Calculated properties

| Compound | Symmetry | System | Method | Remark | Result |
|---|---|---|---|---|---|
| Mg₆SSe₅ (0 1 0) surface | C2/m | 17.2 Å film | r2SCAN | - | computed smallest direct gap 1.754 eV |
| Cs4IrSO3 | Cm | - | HSEsol | - | computed bandgap energy 1.6 eV |
| Ir5Co | P-62m | (10-10) surface, 4.0 Å film | PBEsol+SOC | not the ground state | DOS near E_F (about ±0.2 eV) 1.480 states/eV per atom; largest on-site spin moment 1.645 μB; largest magnitude of the atomic orbital moment μ_L 0.037 μB |
| V₄MoIr₅ intermetallic | P4/mmm | (1 1 0) face, 7.7 Å film | MS-B86bl | - | DOS near E_F (about ±0.2 eV) 1.138 states/eV per atom |
| Ba₃Au₄ intermetallic | R3̄ | point defect Pt_Au (site 1 of 3), 1 in 16 | optB88-vdW | doubtful: it includes the strain energy of another functional's geometry | substitution energy E_sub -0.1 eV |
| Co₂Al₃ intermetallic | I4/mmm | neutral point defect V_Co, 25-atom cell | rMS-RPBEl | - | DOS near E_F (about ±0.4 eV) 0.302 states/eV per atom; spin polarisation in the vicinity of the Fermi level 24.85 %; total magnetic moment per cell 2.82 μB; largest on-site spin moment 0.778 μB |
| SbSBr | C2/m | neutral point defect Sb_S, 36-atom cell, from the pure elements | LDA | doubtful: it includes the strain energy of another functional's geometry | ΔE_f 1.6 eV |
| WCrB | Immm | (100) surface, 6.1 Å film | r2SCAN | - | DOS near E_F (about ±0.2 eV) 0.755 states/eV per atom |
| hexagonal Ta₂N | P3̄1m | neutral point defect V_N (site 1 of 2), 27-atom cell | r2SCAN | - | DOS near E_F (about ±0.4 eV) 0.450 states/eV per atom |
| CoV intermetallic | Pm3̄m | (1 1 0) face, 12.1 Å film | rev-vdW-DF2 | - | DOS near E_F (about ±0.2 eV) 1.251 states/eV per atom; spin polarisation in the vicinity of the Fermi level 45.91 %; largest on-site spin moment 1.185 μB |
| gallium selenide (Ga₂Se₃) | I4₁md | neutral point defect Se_Ga, 40-atom cell, Ga-rich | SevenNet-l3i5 (machine-learned potential) | - | ΔE_f 3.4 eV |
| wurtzite-derived BeSiN₂ | - | point defect Sn_Si, 1 in 8 | LDA | doubtful: it includes the strain energy of another functional's geometry | substitution energy E_sub 4.5 eV |